Th2SnO2 in No. 139 was studied in r²SCAN, where its K0 equals 112 GPa.

the (101) Zr3P surface in No. 62 was studied in GGA-PBEsol, where its γ_surf equals 1.96 J/m2.

Within r2SCAN+rVV10, Ba3P4(010) grown on CuGaS2(101) is found to have a work of interfacial separation of 1.07 J/m2, a closest atomic contact across the interface of 2.33 Å and an interface dipole of -2.17 eV.

P42/mnm MgF2(100) on Pm-3m KZnF3(100) was studied in r2SCAN+rVV10 with HSE06 band edges, where its barrier height for holes going from MgF2 to KZnF3 equals -1.94 eV and its barrier height for electrons going from KZnF3 to MgF2 equals 1.31 eV.

TlF3(010) grown on hexagonal MoTe2(0001) was studied in r2SCAN+rVV10, where its work of interfacial separation equals 0.565 J/m2, its closest atomic contact across the interface equals 2.98 Å and its interface dipole equals 2.75 eV.

Within r2SCAN+rVV10 with HSE06 band edges, R-3m HgIn(11-20) on Fm-3m SrS(100) (remark: this method failed a lab check: a barrier's change between two metals on one substrate) is found to have a Schottky barrier Φn of 0.919 eV and a Schottky barrier Φp of 2.50 eV.

Ti3AlN(110)/AlF3(11-20) was studied in r2SCAN+rVV10 with HSE06 band edges (remark: this method failed a lab check: a barrier's change between two metals on one substrate), where its Schottky barrier Φn equals 2.49 eV and its Schottky barrier Φp equals 8.26 eV.

Pt(110) grown on SnF4(001), lattice match 2 was studied in r2SCAN+rVV10, where its closest atomic contact across the interface equals 2.38 Å and its interface dipole equals -1.61 eV.

Within r2SCAN+rVV10, La2CBr in No. 166 is found to have a K0 of 67 GPa.

Within r2SCAN+rVV10 with HSE06 band edges, MgS(100) on NaF(100) is found to have a barrier height for holes going from MgS to NaF of 3.96 eV and a barrier height for electrons going from NaF to MgS of -1.04 eV.

Within r²SCAN, Ti4Re2Co3Be in No. 123 is found to have a modulus of rigidity (G) of 85 GPa and an E-modulus of 222 GPa.

NaLiSi4N6 in P31 was studied in r²SCAN, where its modulus of rigidity (G) equals 128 GPa and its E-modulus equals 313 GPa.

Within r2SCAN+rVV10, CaO(100) grown on Ca3SnO(100) is found to have a work of interfacial separation of 0.978 J/m2, a closest atomic contact across the interface of 2.29 Å and an interface dipole of -0.843 eV.

Within r2SCAN+rVV10 with HSE06 band edges, monoclinic HfZrO4(001) [ferroelectric hafnia (100)] on tetragonal ZrO2(001) is found to have a barrier height for holes going from HfZrO4 to ZrO2 of 0.328 eV and a barrier height for electrons going from ZrO2 to HfZrO4 of 0.355 eV.

Within r2SCAN+rVV10, CdTe(110) grown on BaAl2O4(0001) is found to have a work of interfacial separation of 0.574 J/m2, a closest atomic contact across the interface of 2.34 Å and an interface dipole of 0.671 eV.

a WTeS/WTe2 van der Waals heterostructure was studied in r2SCAN+rVV10 with HSE06 band edges (remark: this method failed a lab check: barrier for holes), where its barrier height for holes going from WTe2 to WTeS equals 1.22 eV.